Computed values

When RuO2 (space group P42/mnm, no. 136) (rutile-type structure, uniaxial tension along [110], other stresses relaxed) is calculated with r2SCAN (remark: run without spin, though a magnetic state lies lower at the highest stress; past the first instability in r2SCAN), the strain energy at 5% tensile strain is 33.5 meV/atom, the strain energy at 6.2% tensile strain is 50.9 meV/atom, the strain energy at 7.5% tensile strain is 70.8 meV/atom, the strain energy at 8.8% tensile strain is 92.5 meV/atom and the strain energy at 9.4% tensile strain is 103.7 meV/atom. When the first transition state in the aqueous oxidation of the Si-C bond of Si(OSiH3)(OH)2-CH3 (a cluster model of a low-k organosilicate) by H2O2 with F⁻ (3 further explicit waters, etchant at 1 mol/L, its parts already together, multistep oxidation; at this point: Si-O forms and H transfer) is calculated with ωB97M-V/SMD//B3LYP-D4, the Wiberg bond index of the Si–C bond to the leaving group is 0.78, the IAO partial charge of the central Si is 1.77 e, the partial charge on the leaving carbon from intrinsic atomic orbital analysis is -0.92 e and the Si-O WBO (bond being formed) is 0.31. When the barium-vacancy pair (Ba_{Hf}–V_{O}) in monoclinic HfO2 (space group P21/c, no. 14) (O site with Hf coordination number 3 and average bond distance 2.08 Å, supercell moment 0 μB for charge -2, 1 μB for charge -3) is calculated with HSE06 (remark: such energies were too low in their lab check), the vertical electron photoionization energy of the defect in charge state -3 is 0.92 eV. When a surface Ga atom (bonded to 3 N, and to O of the adsorbate; level with the adsorbate-free surface's top heavy atom; Ga-N 1.91 to 1.98 Å, Ga-adsorbate O 1.87 Å) beside reacted hexafluoroacetylacetone (enol) (split into C5HF6O2 (on Ga and N) and H (on N)) on pristine GaN(10-10) (coverage 1.01 × 10¹⁴ cm⁻²) is calculated with r²SCAN ΔSCF on r²SCAN+rVV10 geometries (remark: its lab check passed, but had no case like this; its calibration, in a metal, may not carry over; other products may be lower), the binding energy Eb of the gallium 2p3/2 level with respect to the vacuum level of the surface without adsorbates (calibrated to one measured line) is 1122.32 eV. When W(NtBu)2(NMe2)2 adsorbed on Si(111), with one Cl on each top Si atom (coverage 0.65 per nm², intact) is calculated with rev-vdW-DF2//r²SCAN+rVV10 (remark: not checked against measurements; the gap nearly closes, so it's sensitive to the cell and method), the Ead (negative values indicate attraction to the surface) is -0.59 eV. We ran rev-vdW-DF2//r²SCAN+rVV10 on the reaction O-Sn(iPr)(NMe2)2* + H2O → O-Sn(iPr)(NMe2)(OH)* + HNMe2 (co-reactant's ligand exchange; following O-H* + Sn(iPr)(NMe2)3 → O-Sn(iPr)(NMe2)2* + HNMe2; the grafted Sn is bonded to one O of the surface) on (101) surface of α-cristobalite SiO2 with 4.9 Q³ silanols per nm² (1.63 nm² supercell) (remark: r2SCAN+rVV10 missed its lab check on barriers) and found that its activation energy from the adsorbed state is 0.14 eV, its saddle-point energy relative to the reactant asymptote is -0.51 eV, its reverse barrier from the adsorbed products is 0.20 eV and its effective activation barrier E_eff (maximum height of any state above any preceding state, desorption included) is 0.65 eV. We ran RPBE on Cu substituting for Co at the coincidence interface of Si-terminated CoSi2(111) with Si-terminated 3C-SiC(111) (Γ = 1/1.10 atoms/nm², 9:13 interface supercell, twisted by 13.9°, SiC lattice strained 1.5% and 1.5%) (remark: not checked against measurements; an idealized interface, with no sites tried inside the SiC) and found that its segregation energy at the most stable site, relative to a substitutional site in bulk CoSi2 (negative = favorable segregation) is -0.31 eV. When an O atom (bonded to 1 In and 2 Ga; 3.90 Å from the defect) at an O vacancy (charge 0; the missing O was bonded to 3 In; nearest metals In at 1.8 Å, In at 2.0 Å, In at 2.5 Å, Zn at 3.4 Å and Ga at 3.5 Å) in amorphous In-Ga-Zn oxide (In:Ga:Zn = 2:3:1) is calculated with r2SCAN (remark: not checked against measurements; a learned potential made the glass; with the core hole its sign may differ), the initial-state O 1s core-level binding energy shift relative to the O average in the defect-free film is -0.29 eV and the ΔEB(O 1s, initial state) with respect to the same site in the defect-free cell is -0.02 eV. When Si–N bond rupture upon HF attack on the silicon nitride model compound Si(NHSiH3)(OH)2-NHSiH3 in aqueous media (1 M etchant, 3 more waters treated explicitly, associative channel, distinct from the lowest-lying path found) is calculated with LC-ωPBE-D3(BJ)/SMD//B3LYP-D4 (remark: this method missed its lab check; rough, as a constrained structure stands in for a saddle; ωB97M-V's Si-N barriers are far below those from measured etch rates), the Gibbs energy of activation at 25 °C taken as the largest increase from the reactants or any preceding minimum is 54.2 kJ/mol. When an O atom (bonded to 2 Ga and 1 Zn; 3.24 Å from the defect) at an O vacancy (charge 0; the missing O was bonded to 2 Ga and 1 Zn; nearest metals Ga at 1.3 Å, Zn at 1.8 Å, Ga at 2.4 Å, Ga at 2.9 Å and Zn at 3.5 Å) in non-crystalline Ga-Zn oxide of metal composition Ga:Zn = 5:1 is calculated with HSE06 on r²SCAN geometries (remark: such values missed their lab check; a learned potential made the glass), the ¹⁷O quadrupole coupling constant (C_Q) is 6.09 MHz. We ran PBEsol on the band of the symmetric N-H stretch of hydrogen-bonded NH2 bonded to Si (one mode per cell) at the reacting site after the step N-H* + Ru(EtCp)(dmpd) → N-Ru(EtCp)* + Hdmpd (dmpd = 2,4-dimethylpentadienyl) on (0001)-oriented β-Si3N4 with 6.0 NH2 and 6.0 NH surface species per nm² (cell area 1.5 nm²) (remark: such values missed their lab check in r2SCAN+rVV10; the product may have lower forms) and found that its harmonic vibrational frequency is 3289 cm⁻¹. When near-interface O interstitial in SiO2/Si(111) (0.6 Å into the Si from interface 1, bonded to 2 Si at charge 0 and to 2 Si at charge -2, EF at the Si VBM, vs. O2 molecules) is calculated with HSE06 (remark: one site in one model; its depth differs with its charge; not checked against measurements), the E_form(q = -2) is 1.10 eV.